orthorhombic vanadium disilicide (space group #70), biaxial ε∥ = -0.5%, (100) plane by DFT-r2SCAN -> longest V–neighbour distance in the first coordination sphere 2.686 Å, out-of-plane strain normal to (100) 0.172 %
tetragonal KMg4Sb3 (space group #123) by DFT-r2SCAN -> directionally averaged hole effective mass (harmonic mean) 0.492 m_e